First-principles data

[r2SCAN] Co3FeTi4 [I4/mmm, #139], I4/mmm ordering, 50% unlike pairs (remark: doubtful: it includes the strain energy of another functional's geometry): ΔE vs. P4/mmm order = -4.680 meV/atom
[HSE06] Pb2SeTe [R-3m, #166]: ΔE vs. P4/mmm order = -27.15 meV/atom
[HSE06] GaInAs2 [Fd-3m, #227] (remark: doubtful: it includes the strain energy of another functional's geometry): ΔE vs. P4/mmm order = -29.96 meV/atom
[PBEsol] AcKCl4 [R-3m, #166]: ΔE vs. P4/mmm order = 23.11 meV/atom
[r2SCAN+SOC] CdHgSe2 [Fd-3m] (remark: doubtful: it includes the strain energy of another functional's geometry): ΔE vs. P4/mmm order = 19.69 meV/atom
[LDA] Ti3RuZn2 [I4/mmm], I4/mmm order with 67% unlike pairs (remark: doubtful: it includes the strain energy of another functional's geometry): ΔE vs. P4/mmm order = 48.63 meV/atom
[rMS-RPBEl] Sc3RhCo2 [I4/mmm], I4/mmm order with 56% unlike pairs (remark: doubtful: it includes the strain energy of another functional's geometry): ΔE vs. P4/mmm order = -12.79 meV/atom
[LDA] CaBa3S4 [Pmma, #51] (remark: doubtful: it includes the strain energy of another functional's geometry): ΔE vs. P4/mmm order = -2.192 meV/atom
[PBEsol] La2AsN [R-3m, #166]: ΔE vs. P4/mmm order = -237.1 meV/atom
[mBEEF] HfPd6Al [Amm2] (remark: doubtful: it includes the strain energy of another functional's geometry): ΔE vs. P4/mmm order = 10.66 meV/atom
[PBEsol] Pb4SSeTe2 [I4/mmm, #139]: ΔE vs. P4/mmm order = -14.78 meV/atom
[WC] Al4CuIr3 [I4/mmm, #139], I4/mmm ordering, 50% unlike pairs (remark: doubtful: it includes the strain energy of another functional's geometry): ΔE vs. P4/mmm order = 0.618 meV/atom
[r2SCAN] Sc2AsSb [Fd-3m, #227]: ΔE vs. P4/mmm order = -47.54 meV/atom
[r2SCAN] AgGa6Sn [Amm2] (remark: doubtful: it includes the strain energy of another functional's geometry): ΔE vs. P4/mmm order = 1.346 meV/atom
[MS-B86bl] Y3ZnGa2 [I4/mmm], I4/mmm order with 67% unlike pairs (remark: doubtful: it includes the strain energy of another functional's geometry): ΔE vs. P4/mmm order = -7.292 meV/atom
[PET-MAD-S 1.6 (machine-learned potential)] Mo3WNb4 [I4/mmm, #139], I4/mmm ordering, 42% unlike pairs: ΔE vs. P4/mmm order = 4.259 meV/atom
[LDA] ZrInN2 [Imma, #74] (remark: doubtful: it includes the strain energy of another functional's geometry): ΔE vs. P4/mmm order = 16.20 meV/atom
[SG4] HfZrAg [Immm] (remark: doubtful: it includes the strain energy of another functional's geometry): ΔE vs. P4/mmm order = 3.124 meV/atom
[HISS] FeCo2Al3 [I4/mmm], I4/mmm order with 56% unlike pairs (remark: doubtful: it includes the strain energy of another functional's geometry): ΔE vs. P4/mmm order = 35.23 meV/atom
[SG4] In2Cu9Ge [I4/mmm, #139], I4/mmm ordering, 67% unlike pairs (remark: doubtful: it includes the strain energy of another functional's geometry): ΔE vs. P4/mmm order = 9.648 meV/atom
[N12] Mo3Nb2Ta [I4/mmm, #139], I4/mmm ordering, 67% unlike pairs (remark: doubtful: it includes the strain energy of another functional's geometry): ΔE vs. P4/mmm order = 0.587 meV/atom
[HSE06] CuPd6Nb [Amm2, #38] (remark: doubtful: it includes the strain energy of another functional's geometry): ΔE vs. P4/mmm order = 1.534 meV/atom
[PET-OMat-S (machine-learned potential)] YCaSe2 [R-3m, #166]: ΔE vs. P4/mmm order = -4.902 meV/atom
[MACE-MPA-0 (machine-learned potential)] Cr2Pt9Cu [I4/mmm], I4/mmm order with 56% unlike pairs: ΔE vs. P4/mmm order = -0.426 meV/atom
[HSEsol] Ni2RuTi2Si5 [I4mm, #107], I4mm ordering, 69% unlike pairs (remark: doubtful: it includes the strain energy of another functional's geometry): ΔE vs. P4/mmm order = 10.40 meV/atom
[BEEF-vdW] Ni9Pd2Co [I4/mmm, #139], I4/mmm ordering, 56% unlike pairs (remark: doubtful: it includes the strain energy of another functional's geometry): ΔE vs. P4/mmm order = 3.353 meV/atom
[LAK] FeLaMg2Ba [Imma, #74], Imma atomic arrangement (remark: doubtful: it includes the strain energy of another functional's geometry): ΔE vs. P4/mmm order = 74.08 meV/atom
[N12] Ni9GaGe2 [I4/mmm], I4/mmm order with 67% unlike pairs (remark: doubtful: it includes the strain energy of another functional's geometry): ΔE vs. P4/mmm order = -0.248 meV/atom
[HSE06] MoV3C4 [Imma, #74] (remark: doubtful: it includes the strain energy of another functional's geometry): ΔE vs. P4/mmm order = -5.304 meV/atom
[MS1] Co2NiIn3 [I4/mmm], I4/mmm order with 67% unlike pairs (remark: doubtful: it includes the strain energy of another functional's geometry): ΔE vs. P4/mmm order = -25.89 meV/atom
[HSE06] MgCu6Ge [Cmmm, #65], Cmmm atomic arrangement (remark: doubtful: it includes the strain energy of another functional's geometry): ΔE vs. P4/mmm order = 4.867 meV/atom
[HSE06] NbRu4Al3 [I41/amd] (remark: doubtful: it includes the strain energy of another functional's geometry): ΔE vs. P4/mmm order = 1.405 meV/atom